First-principles data

Calculations on Li2CaPr2B3ON3Te4 in #5 with r2SCAN+rVV10 (remark: 4f moments left out) yield a total magnetic moment per atom of 0.00 μB per atom.

Calculations on CsTi9AlSn2Bi4 in P-6m2 with r2SCAN+rVV10 yield a volume per atom of 24.1 Å³ per atom.

Calculations on Cd4SeS3 in Pm-3m with r2SCAN+rVV10 yield a ΔHf of -0.72 eV per atom.

With r2SCAN, we obtain for ZrTiMnAl3 in #186 a density of 4.59 g/cm³, an energy above the convex hull of competing phases of 24 meV per atom, a cohesive energy per atom of 4.52 eV per atom and a N(EF) of 0.53 per eV per atom.